First-principles data

crystal, symmetry, system, functional, remark, result
F2MgSe2Sr2, "I4/mmm, #139", -, DFT (r2SCAN), -, magnetization M 0.00 μ_B/atom
Ba2O6SbTa, "R3, #146", -, hybrid DFT (HSE06), -, calculated Eg 3.66 eV
GeHfO6Sr2, "I4/m, #87", elements: Ge and Hf, hybrid DFT (HSE06), -, lowest E_f(Ge_Hf + Hf_Ge) 1.17 eV
Au3Pb4Th3, "I-43d, #220", -, DFT (r2SCAN), -, volume per atom 26.6 Å³/atom
YHfBe2Si2, P-3m1, -, DFT (r2SCAN), -, modulus of rigidity (G) 106 GPa; Young modulus 247 GPa
B4Fe3, "Immm, #71", -, DFT (r2SCAN), another defect is cheaper, lowest antisite pair formation energy 4.22 eV
Al3NbN4, P63/mmc, -, DFT (r2SCAN), -, compression modulus 291 GPa
Mo3NaTe3, "P6_3/m, #176", -, r2SCAN+rVV10, -, heat of formation -0.49 eV atom⁻¹
K2Sr8Te9, "R-3m, #166", -, G₀W₀@r2SCAN (with r2SCAN's spin-orbit coupling added), -, calculated smallest direct gap from G0W0 with spin-orbit coupling 3.68 eV; lowest direct bandgap relative to the fundamental bandgap (one-shot GW with spin-orbit interaction) 0.57 eV
Ag2O8Te3, "P-1, #2", -, DFT (r2SCAN), -, density 6.36 g/cc; energy relative to competing phases 27 meV/atom; energy of cohesion 3.55 eV atom⁻¹
Cu3Au-type InZr3, -, (100) slab, DFT (r2SCAN), -, surface energy 1.71 J/m2
C3NTa4, "I4/mmm, #139", -, DFT (r2SCAN), -, heat of formation -0.79 eV atom⁻¹
AuBi3Ni, "P6_3mc, #186", -, r2SCAN+rVV10, -, magnetization M 0.00 μ_B/atom
kagome CoSn, -, "(0001) slab, slab: large", DFT (r2SCAN), -, ΔE_H* (r2SCAN) -1.00 eV; ΔE_S* (r2SCAN) -1.98 eV; E_ads(H) − E_ads(S) (r2SCAN) 0.98 eV
Al4Ir5Si2, "P-3m1, #164", (0001) slab, DFT (r2SCAN), -, surface energy 1.22 J/m2
CoCuPt2, "R-3m, #166", (0001) slab, RPBE, "on the Cu side of (0001), next to Cu, at a higher saddle than the lowest, with the bond at 1.77 Å", O2 dissociation TS energy (RPBE) -0.46 eV